Calculated properties

* clean TiN(100), C atom (in C9H21O3Ti; bonded to H, O and 2 C; one of 3 alike) of the adsorbed product of the step Ti(OiPr)4 → Ti(OiPr)3* + OiPr*, 0.86 nm⁻² coverage: r²SCAN on r²SCAN+rVV10 geometries (remark: not fully relaxed in its magnetic state; the product may have lower forms; the hole is probably overscreened in this small cell) Bader charge on C in the core-hole state, including the charge of the hole -0.55 e, Bader electrons gained by the adsorbate upon core-hole creation (overestimates the charge transfer) 0.74
* clean Cu(100), C atom (in CO; bonded to O, and to 4 Cu of the surface) of reacted Mo(CO)6 (split into C5MoO5 (on Cu) and CO (on Cu)), 0.99 nm⁻² coverage: r²SCAN on r²SCAN+rVV10 geometries (remark: other products may be lower) net Bader charge of the carbon atom in the ground state 0.58 e, Bader charge on C in the core-hole state, including the charge of the hole -0.12 e, Bader electrons gained by the adsorbate upon core-hole creation (overestimates the charge transfer) 1.19
* clean Pt(111), C atom (in C12H9Co2O6; bonded to C and 2 Co, and to Pt of the surface) of reacted dicobalt hexacarbonyl tert-butylacetylene (split into C12H9Co2O6 (on Pt) and H (on Pt)), 0.94 nm⁻² coverage: r²SCAN on r²SCAN+rVV10 geometries (remark: other products may be lower) net Bader charge of the carbon atom in the ground state -0.38 e, Bader charge on C in the core-hole state, including the charge of the hole -1.05 e, Bader electrons gained by the adsorbate upon core-hole creation (overestimates the charge transfer) 1.05
* an extra C atom in amorphous W4N, in one cell, at the most stable site, with nearby atoms W 2.05, W 2.06, W 2.15, W 2.17, W 2.31, W 2.36 Å away: r2SCAN (remark: a most stable site has a host atom moved to another place, and a lower one may have been missed; a learned potential made the glass) Bader atomic charge q(C) -1.53 e, rough estimate of the partial volume of carbon 4.2 Å³, Δr_max over all host atoms (found for N) 4.05 Å
* amorphous Al2O3 with 7.2 F per nm², C atom (bonded to 3 H and Al; one of 2 alike) of intact adsorbed AlMe2(OiPr), coverage 0.90 per nm²: r²SCAN on r²SCAN+rVV10 geometries (remark: one small patch, and a learned potential made the glass; the surface is metastable, as it has a lower form; a bond of the surface opens) net Bader charge of the carbon atom in the ground state -0.75 e, Bader charge on C in the core-hole state, including the charge of the hole -1.37 e, Bader electrons gained by the adsorbate upon core-hole creation (overestimates the charge transfer) 0.06, difference between the highest and lowest initial-state C 1s shifts of like atoms 0.06 eV
* bare GaN(10-10), C atom (bonded to H, 2 C and Ru; C-C 1.42 to 1.43 Å, C-Ru 2.13 Å; one of 7 alike) of intact adsorbed RuCp2, coverage 1.01 per nm²: r²SCAN on r²SCAN+rVV10 geometries (remark: partly dissociated, with a bond stretched by over 18%) net Bader charge of the carbon atom in the ground state -0.13 e, Bader charge on C in the core-hole state, including the charge of the hole -1.20 e, Bader electrons gained by the adsorbate upon core-hole creation (overestimates the charge transfer) 0.31, difference between the highest and lowest initial-state C 1s shifts of like atoms 0.29 eV
* clean Ir(111), C atom (bonded to 2 H and 2 C; one of 5 alike) of intact adsorbed (1,5-cyclooctadiene)(ethylcyclopentadienyl)iridium, 0.63 nm⁻² coverage: r²SCAN on r²SCAN+rVV10 geometries (remark: partly dissociated, with a bond stretched by over 18%) net Bader charge of the carbon atom in the ground state 0.02 e, Bader charge on C in the core-hole state, including the charge of the hole -1.07 e, Bader electrons gained by the adsorbate upon core-hole creation (overestimates the charge transfer) 0.64, difference between the highest and lowest initial-state C 1s shifts of like atoms 0.26 eV
* (101)-oriented α-cristobalite SiO2 with a single-silanol surface concentration of 4.9 × 10¹⁴ cm⁻², C atom (in C3H8O2V; bonded to H, O and 2 C) of the adsorbed product of the step O-VO(OiPr)2* → O-VHO(OiPr)* + Me2C=O (earlier: VO(OiPr)3 binds at O-H and loses OiPr as iPrOH), 0.61 nm⁻² coverage: r²SCAN on r²SCAN+rVV10 geometries (remark: the product may have lower forms) net Bader charge of the carbon atom in the ground state 0.43 e, Bader charge on C in the core-hole state, including the charge of the hole -0.56 e, Bader electrons gained by the adsorbate upon core-hole creation (overestimates the charge transfer) 0.13